HSE06 hybrid DFT run on SbAsSe (P4/nmm, No. 129) (remark: doubtful: it includes the strain energy of another functional's geometry) finished: formation energy = 0.1 eV per atom
HSE06 hybrid DFT run on Fe₃Co₄Sn₂ (P-3m1, No. 164) finished: density of states within about 0.2 eV of the Fermi level = 0.202 states/eV per atom, spin polarisation near the Fermi level = -12.11 %, largest spin moment on one atom = 3.414 μB
rev-vdW-DF2 run on Hf₂VS₂Se₄ (Cm, No. 8) finished: density = 6.548 g/cm³, mean distance to the nearest neighbour = 2.535 Å, lattice constant a = 18.60 Å, lattice constant b = 3.578 Å, lattice constant c = 6.006 Å, β of the conventional cell = 90.52 °
HSE06 hybrid DFT run on AgHg5Cu (I4mm) finished: calculated band gap = 0.0 eV
DFT (PBEsol) run on BaLa2MgS5 (I4/mcm), -2% uniaxial strain along [110] finished: hole mass (harmonic mean over directions) = 0.691 m_e, energy relative to the unstrained cell = 2.781 meV/atom, uniaxial stress, positive in tension = -1.832 GPa
DFT (PBEsol) run on Ni₂Pd₅ (C2/m, No. 12) finished: density of states within about 0.2 eV of the Fermi level = 1.667 states/eV per atom, spin polarisation near the Fermi level = -61.69 %, largest spin moment on one atom = 0.882 μB
r2SCAN meta-GGA run on Mg₂Cd₃S₃Se₂ (Imm2, No. 44) finished: formation energy = -1.1 eV per atom
DFT (PBEsol) run on Al₄PAs₃ (Amm2, No. 38), constrained to the Ga₄PAs₃ lattice finished: hole mass (harmonic mean over directions) = 0.260 m_e